First-principles data

the uptake of one C6H6O2 molecule by [NbO(OH)3(H2O)2](aq) to produce [NbO(C6H5O2)(OH)2(H2O)](aq) with loss of 2 H2O (ligand, in any protonation state: catecholate) was studied in ωB97M-V/SMD//B3LYP-D4 with 12 explicit outer waters plus a DLPNO-CCSD(T) correction found without them (remark: not checked against measurements, and ωB97M-V/SMD's mean absolute error on binding constants is 1.8 log units), where its log K_eq at 25 °C equals 5.2.
the complexation reaction [Sb(OH)3] + C2H4O2 → [Sb(C2H3O2)(OH)2(H2O)] in water (ligand, in any protonation state: acetate) was studied in PBE0-D3(BJ)/SMD//B3LYP-D4 with 12 explicit outer waters (remark: not checked against measurements, and ωB97M-V/SMD's mean absolute error on binding constants is 1.8 log units), where its log K_eq at 25 °C equals -0.6.
Within PBE0-D3(BJ)/SMD//B3LYP-D4 with no outer waters, the 1:1 reaction of aqueous [TiO(OH)4]²⁻ with dissolved C2H4O2 yielding [TiO(C2H3O2)(OH)3(H2O)]²⁻ (ligand, in any protonation state: acetate) (remark: not checked against measurements, and ωB97M-V/SMD's mean absolute error on binding constants is 8.1 log units) is found to have a log K_eq at 25 °C of 5.1.
the aqueous equilibrium [TaO(OH)3(H2O)2] + HSO3⁻ + H⁺ ⇌ [Ta(SO3)(OH)3(H2O)] + 2 H2O (ligand, in any protonation state: sulfite) was studied in ωB97M-V/SMD//B3LYP-D4 with no outer waters and a literature proton hydration energy (remark: not checked against measurements, and ωB97M-V/SMD's mean absolute error on binding constants is 8.1 log units), where its log K_eq at 25 °C equals 8.2 and its standard molar Gibbs energy of reaction at 25 °C equals -46.7 kJ/mol.
the aqueous equilibrium [SbF(OH)2(H2O)] + HF ⇌ [SbF2(OH)(H2O)2] was studied in ωB97M-V/SMD//B3LYP-D4 with 12 explicit outer waters (remark: not checked against measurements, and ωB97M-V/SMD's mean absolute error on binding constants is 1.8 log units; a structure keeps a stray imaginary mode), where its log K_eq at 25 °C equals 3.9 and its standard molar Gibbs energy of reaction at 25 °C equals -22.4 kJ/mol.
the aqueous-phase ligand exchange between [NbOF(OH)2(H2O)2] and HF yielding [NbOF2(OH)(H2O)2] + H2O was studied in r²SCAN-D4/SMD//B3LYP-D4 with 12 explicit outer waters (remark: not checked against measurements, and ωB97M-V/SMD's mean absolute error on binding constants is 1.8 log units), where its log K_eq at 25 °C equals 2.8.
Within PBE0-D3(BJ)/SMD//B3LYP-D4 with 12 explicit outer waters, the aqueous equilibrium [MoO3(O2)]²⁻ + H2O2 ⇌ [MoO2(O2)2]²⁻ + H2O (ligand, in any protonation state: peroxide) (remark: not checked against measurements, and ωB97M-V/SMD's mean absolute error on binding constants is 1.8 log units) is found to have a log K_eq at 25 °C of 5.5.
Within LC-ωPBE-D3(BJ)/SMD//B3LYP-D4 with no outer waters, the aqueous equilibrium [NbO(OH)4(H2O)]⁻ + C2H5NO2 ⇌ [NbO(C2H4NO2)(OH)3]⁻ + 2 H2O (ligand, in any protonation state: glycinate) (remark: not checked against measurements, and ωB97M-V/SMD's mean absolute error on binding constants is 8.1 log units) is found to have a log K_eq at 25 °C of 7.0.
the aqueous-phase conversion of [TaF5(OH)]⁻ to [TaF6]⁻ by HF with release of H2O was studied in LC-ωPBE-D3(BJ)/SMD//B3LYP-D4 with no outer waters (remark: not checked against measurements, and ωB97M-V/SMD's mean absolute error on binding constants is 8.1 log units), where its log K_eq at 25 °C equals 7.8.
Within PBE0-D3(BJ)/SMD//B3LYP-D4 with 12 explicit outer waters, [Hf(OH)6]²⁻(aq) + C2H4O2(aq) ⇌ [Hf(C2H3O2)(OH)5]²⁻(aq) + H2O (ligand, in any protonation state: acetate) (remark: not checked against measurements, and ωB97M-V/SMD's mean absolute error on binding constants is 1.8 log units; a structure keeps a stray imaginary mode) is found to have a log K_eq at 25 °C of 5.1.
[NbO(OH)3(H2O)2](aq) + NO3⁻(aq) + H⁺(aq) ⇌ [NbO(NO3)(OH)2(H2O)2](aq) + H2O (ligand, in any protonation state: nitrate) was studied in ωB97M-V/C-PCM//B3LYP-D4 with no outer waters and a literature proton hydration energy (remark: not checked against measurements, and ωB97M-V/SMD's mean absolute error on binding constants is 8.1 log units), where its log K_eq at 25 °C equals -0.5.
the uptake of one C6H8O7 molecule by [WO2(OH)2(H2O)2](aq) to produce [WO(C6H6O7)(OH)2](aq) with loss of 3 H2O (ligand, in any protonation state: citrate) was studied in PBE0-D3(BJ)/SMD//B3LYP-D4 with no outer waters (remark: not checked against measurements, and ωB97M-V/SMD's mean absolute error on binding constants is 8.1 log units), where its log K_eq at 25 °C equals 8.8.